DFT results

Formula  Case  Theory  Remark  Result
clean (2 × 1) Si(001) surface  band of the As-H stretch of AsH2 bonded to Si (the lower in wavenumber of 2 such; one mode per cell) at the reacting site after the step AsH3(g) → AsH2* + H* (at the two atoms of one dimer (bare Si and bare Ge)), slab model with a cell area of 2.4 nm²  GGA-PBEsol  not checked against measurements; the product may have lower forms; rough, from few k-points  absolute IR intensity A per cell (E ∥ surface, both directions summed) 17 km/mol
a-SiO2 (4.1 OH/nm²)  band of the bend of OH bonded to Si (mixed with the Si-O stretch of OH bonded to Si; motion of the slab's own bonds; the 3rd highest in wavenumber of 3 such; one mode per cell) at the reacting site before the step O-H* + O-SiMe2(NMe2)* → (O)2SiMe2* + HNMe2 (earlier: SiMe2(NMe2)2 binds at O-H and loses NMe2 as HNMe2), slab model with a cell area of 1.5 nm²  rev-vdW-DF2  not checked against measurements; one small patch, and a learned potential made the glass  out-of-plane IR intensity per cell 0.4 km/mol